DFT results

LaPt (Cmcm), neutral La vacancy, 24-atom cell, La-rich; OFR2 (remark: doubtful: it includes the strain energy of another functional's geometry); ΔEf: 3.59 eV